Computed values

r²SCAN run on Zr4TiCu in P4/mmm finished: volume = 20.5 Å³/atom